Task: estimate the N12 result for MoTi2Zn2Zr [Cmmm].
Answer: cell volume per atom 16.4 Å^3/atom

Task: estimate the HSE06 result for a neutral scandium-site vacancy (V_Sc) (next to 2 S and 2 Zn) in S2Sc4Zn [Cmcm] (28-atom cell, chemical potentials of the pure elements) (remark: doubtful: it includes the strain energy of another functional's geometry).
Answer: defect formation energy 2.59 eV

Q: What does optPBE-vdW give for the (11-20) facet of HfP2Sc [R-3m] (film 12.9 angstroms in thickness)?
A: The work function Φ is 4.10 eV.

Q: What does SCAN+rVV10 give for the (100) facet of I3K2Na [Immm] (film 7.2 angstroms in thickness)?
A: The calculated bandgap is 3.65 eV.